rev-vdW-DF2 run on Zn(N(CH3)2) adsorbed on Mo(110) finished: d(Zn_ads–Mo_surf), shortest = 2.66 Å, d(N_ads–Mo_surf), shortest = 2.19 Å, length of the Zn–N bond in the adsorbed state = 2.11 Å, length of the C–N bond in the adsorbed state = 1.48 Å